According to transition-state theory on ωB97M-V//r²SCAN+rVV10, Si2Cl6 adsorbed on a full inhibitor layer of (dimethylamino)trimethylsilane (bound by SiMe3(NMe2) + H* → SiC3H9* + C2H7N; 2.8 per nm²) on amorphous SiO2 with 4.1×10¹⁴ OH/cm² (1.45 nm² supercell, gas pressure 10 Pa) (remark: not checked against measurements; one patch of a glass that a learned potential made; the slab has a lower form; with estimated vibrations) has a log10 of the equilibrium fractional coverage by the intact molecule, ignoring reactions (400 °C) of -9.4.